HSE gives NaZn<sub>2</sub>O(BO<sub>3</sub>) (space group No. 14) a theoretical lowest direct bandgap of 4.14 eV. HSE gives Gd<sub>11</sub>YAl<sub>20</sub>O<sub>48</sub> (space group No. 22) a theoretical lowest direct bandgap of 5.98 eV and a theoretical band gap with SOC of 5.96 eV. HSE predicts that BaTa2O6 (space group Pbam) has a theoretical lowest direct bandgap of 5.11 eV, a theoretical density of 7.92 g/cm3 and an energy relative to competing phases of 7 meV/atom. In experiments on BaTa2O6 (hexagonal, P6/mmm), the density is 7.65 g/cm³ (experimental density). In experiments on BaTa2O6 (tetragonal, P4/mbm), the band gap is 3.8 eV. HSE predicts that Ba(N<sub>3</sub>)<sub>2</sub> (space group No. 11) has a theoretical lowest direct bandgap of 5.09 eV and a theoretical band gap with SOC of 5.09 eV.